Computed values

Crystal; Space group; System; Method; Remark; Result; measured
Hf5Ni3; P4/mmm; -; SevenNet-0 (machine-learned potential); -; volume per atom 17.6 Å³ per atom; -
Al3 As7 B2 Ga2; R3m; -; r2SCAN+D3(BJ); -; heat of formation -0.23 eV per atom; -
Al4 P3 Sb1; Amm2; -; DFT-HSE06; -; calculated min. direct gap 1.145 eV; -
Cu1 Si1 V2; P4/mmm; at the lattice parameters of V2CuAl; DFT-HSE06; doubtful; average Fermi velocity 5.281 10⁵ m/s; -
Ca3PBr3; Pm-3m; -1.5% uniaxial strain along [001]; WC; -; calculated E_g 1.54 eV; -
Fe1 La2 Na1 O6; R-3; -; r2SCANh; -; magnetic moment per atom 0.30 μ_B/atom; -
Co4 Ge3 La2 Zn1; P-4m2; -; DFT-PBEsol; without LO-TO splitting; highest-frequency Γ mode without LO–TO splitting 261 cm^-1; -
Hg4 Se1 Te3; Pm; -; DFT-r2SCAN; -; heat of formation -0.20 eV per atom; -
RbBr2; I4/mmm; -; DFT-PBEsol; -; heat of formation -1.35 eV per atom; -
Ag1 Cu2 Ni3 O6; C2/m; -; SevenNet-l3i5 (machine-learned potential); -; frequency of the highest optical mode at Γ in the computed cell 450.6 cm^-1; -
ZnGa2SiN4; Pmm2; -; DFT-PBEsol; -; "lowest ω_opt(Γ) (< 0 if imaginary) 135.7 cm^-1; mean κ_lat (T = 300 K) 52.77 W/m·K; mean κ_lat of the monoisotopic crystal at T = 300 K 56.49 W/m·K"; -
C1 Ge4 Si1; P3m1; -; HISS; -; density of states within about 0.2 eV of the Fermi energy 0.036 states/eV per atom; -
As1 Ba4 I5; C2/m; -; DFT-r2SCAN; doubtful; hole eff. mass (directional harmonic avg.) 1.012 m_0; -
Cu1 Ge1 Zn1; F-43m; -; AM05; -; bulk modulus B 97 GPa; -
Pd1 Pt2 Zn4; I4/mmm; -; PET-OMAD-S (machine-learned potential); -; lowest ω_opt(Γ) (< 0 if imaginary) 47.64 cm^-1; -
Au2In5Sn3; P1; -; DFT-PBEsol; -; heat of formation -0.13 eV per atom; -
Ge2 Sn3; R3m; (0001) plane strained biaxially by +1.5%; DFT-PBEsol; -; lowest ω_opt(Γ) (< 0 if imaginary) 28.56 cm^-1; -
Cu2 Hf1 Rh4 Zr5; I4mm; (110) plane strained biaxially by +3%; HISS; -; volume per atom 17.5 Å³ per atom; -
Bi2 Co1 O6; P-31m; +0.8% axial strain in the [0001] direction; DFT-r2SCAN; -; magnetic moment per atom 0.34 μ_B/atom; -
BaPtIrGe2; I-4m2; -; DFT (LDA); -; density of states within about 0.2 eV of the Fermi energy 0.427 states/eV per atom; -
S1 Se3 Ta1 W1; P3m1; -; LDA (VWN); -; calculated E_g 0.00 eV; -
ferroelectric lithium niobate; -; uniaxial ε_[0001] = +2.4%, ε_⊥ = 0; DFT-r2SCAN; -; calculated min. direct gap 4.041 eV; unstrained LiNbO3 (R3c): smallest direct gap 3.8 eV (single crystal, optical absorption)
Cd1 Pb3 Se3 Te1; R3m; -; DFT-PBEsol; -; "hole eff. mass (directional harmonic avg.) 0.467 m_0; Hill shear modulus 9.96 GPa; Young's modulus E in the Hill approximation 26.57 GPa; second-order elastic constant C11 64.43 GPa; second-order elastic constant C12 46.97 GPa"; -
La1 Li1 Te2; R-3m; -; SevenNet-l3i5 (machine-learned potential); -; lowest ω_opt(Γ) (< 0 if imaginary) -25.09 cm^-1; -